Calculated properties

YMg9 [P-6m2] by DFT-r2SCAN → density 2.15 g/cm^3, energy above the convex hull of competing phases 64 meV/atom, E_coh 1.93 eV/atom, density of states at the Fermi energy 0.53 per eV per atom
Ba6CoSc2Ta3O18 [R-3m] by r2SCAN+rVV10 → bulk modulus B_0 145 GPa
LaOSe [Cmce], temperature: 900, bands: hse06, carriers: electrons, doping: 19 by AMSET without the carriers' screening of phonons (r2SCAN's bands fitted to HSE06's, with spin-orbit coupling) → polar optical phonon scattering rate of electrons in the pure crystal at 900 K 532.8 per ps, AMSET-predicted Seebeck coefficient α at 900 K for 10¹⁹ cm⁻³ electron doping -594 μV/K
ErWB4 [Pbam] by DFT-r2SCAN → cutoff MFP giving half of the total lattice thermal conductivity at 300 K by the BTE with the r2SCAN meta-GGA 283.6 nm, r2SCAN BTE 4ph share of heat-carrying phonon scattering at T = 300 K 2.5 %
SrNi2As4 [I4/mmm] by DFT-r2SCAN → mean atomic volume 20 Å³/atom
CoZn [C2221], double counting: fixed, bands: r2scan, kelvin: 600 by r2SCAN+DMFT at 600 K with a fixed double counting → relative change in resistivity for a tenfold reduction in the assumed scattering rate 8 %, κ_e(600 K) from paramagnetic DMFT 11.4 W/(m·K)
lead(II) selenite (PbSeO3) [R3m] by DFT-r2SCAN → electronic part of the relative permittivity at the r²SCAN level 4.42
β-gallium(III) nitride, temperature: 300, grain: 20 by DFT-r2SCAN → lattice thermal conductivity along the c axis at 300 K (BTE, r2SCAN) 224.04 W/(m·K) [experiment: GaN (P63mc): thermal conductivity 2 W/(cm K), or 200 W/(m K) (single crystal, 1e+18 carriers per cm³, along c, 298 K, n-type, laser flash)]
ScZrAsTe [R3m] by r2SCAN+rVV10 → bulk modulus B_0 97 GPa
Cd2B9N9 [P-6] by DFT-r2SCAN → smallest principal plasma frequency ħω_p 0.01 eV, plasma frequency anisotropy ω_p,mid/ω_p,max along the principal axes 1, integrated solar absorptance A_sol of an optically flat surface 62 %, light transmittance τ_v of a layer of thickness 10 nm under daylight illumination 70 %, localised surface plasmon Q factor (−ε_1/ε_2) for 633 nm light 0.00, reflectance at 633 nm 26 %
Pd3In2S2 [R-3m] by DFT-r2SCAN → rigidity modulus 26 GPa, E 70 GPa
Zn4MnO5 [I-4] by r2SCAN+U (remark: the magnetic order is undecided) → maximum local magnetic moment 4.05 Bohr magnetons, J_s 0.48 T, energy change from FM to the most stable non-FM ordering 0.0 meV per magnetic atom
Bi3Rh3O11 [P-1] by DFT-r2SCAN → density 8.65 g/cm^3, energy above the convex hull of competing phases 163 meV/atom, E_coh 4.12 eV/atom, density of states at the Fermi energy 0.41 per eV per atom
Sc2Cu3Sb3 [Imm2] by DFT-r2SCAN → density 6.27 g/cm^3, energy above the convex hull of competing phases -6 meV/atom, E_coh 3.99 eV/atom, density of states at the Fermi energy 0.09 per eV per atom
Cs2TlGe3F9 [P1] by DFT-r2SCAN → maximum thickness-mode coupling k_t² for longitudinal bulk acoustic waves 2.2 %, maximum longitudinal piezoelectric coefficient d_33 12.3 pC/N, highest longitudinal piezoelectric stress constant 0.22 C/m², maximum effective transverse piezoelectric coefficient e31,f 0.16 C/m², largest g_33 over all crystal orientations 139.1 mV m/N, max. harvester FoM e31,f²/ε 0.5 GPa
zincblende magnesium sulphide, temperature: 300 by Boltzmann equation in r2SCAN → isotropic average of the lattice thermal conductivity at 300 K at the r2SCAN level 43.3 W/(m·K), minimum principal component of κ_ph(300 K) from the BTE at the r²SCAN level 43.33 W/(m·K), ratio of largest to smallest principal lattice thermal conductivity at 300 K from the phonon Boltzmann equation at the r²SCAN level 1.00, average relative linewidth ⟨Γ/ω⟩ at 300 K from the r2SCAN phonon Boltzmann equation 0.63 %, ratio of coherence conductivity κ_c to total lattice thermal conductivity κ_L at 300 K (BTE with the r2SCAN functional) 0.41 %
La2MnHfO6 [P2_1/c], temperature: 300 by DFT-HSE06 → τ_4ph⁻¹/τ_tot⁻¹ for heat-carrying phonons at T = 300 K (HSE06, Boltzmann equation) 8.9 %, Λ_50 at 300 K (phonon BTE, HSE06) 33.1 nm
ordered MgSe0.5S0.5 [P-4m2] by DFT-r2SCAN → rigidity modulus 19 GPa, E 52 GPa
strontium zincate (SrZnO2) [P3m1] by DD-r2SCANH with spin-orbit coupling → DD-r2SCANH minimum direct gap minus fundamental gap 0.04 eV
Rb3Bi2SbF12 [Pna2_1] by r2SCAN, an upper bound → energy gain from the polar distortion 4.0 meV/atom, ferroelectric switching barrier 16.8 meV/atom
Re4Al3 [R-3] by DFT-r2SCAN → mean atomic volume 14 Å³/atom
Zr2Nb3Cd5 [Amm2] by DFT-r2SCAN → density 8.25 g/cm^3, E_coh 3.60 eV/atom, density of states at the Fermi energy 0.705 per eV per atom
rutile iridium dioxide by DFT-r2SCAN → density 11.70 g/cm^3, energy above the convex hull of competing phases -246 meV/atom, E_coh 5.22 eV/atom, density of states at the Fermi energy 0.47 per eV per atom [experiment: density 11.7 g/cm³, cohesive energy 4.6736 eV per atom (tetragonal, 0 K)]
YTc3Si [P4/nmm] by r2SCAN+rVV10 → magnetization M 0.0 Bohr magnetons per atom